- uncharged aqueous species [AlF₂(OH)(H₂O)₃], octahedral coordination, spin singlet: B3LYP-D4/C-PCM with 12 explicit outer waters average Al–F bond length 1.789 Å, mean aluminum–oxygen distance for coordinated OH⁻ 1.855 Å, mean Al–O(water) bond distance 1.978 Å, number of solute–outer water hydrogen bonds with the solute as donor 5, number of hydrogen bonds accepted from outer-sphere water molecules 4